Computed values

AM05 predicts that CuSi (space group Immm) has a density of states within about 0.2 eV of the Fermi level of 0.258 states/eV per atom and a mean Fermi velocity of 8.475 10⁵ m/s.
r2SCAN predicts that AlGa₃NAs₃ (space group Pmm2) has an energy of formation of -0.3 eV per atom.